DFT results

- Al4GaPAs4 (R3m): GGA-PBEsol lowest zone-center optical phonon frequency (negative if imaginary) 47.50 cm^-1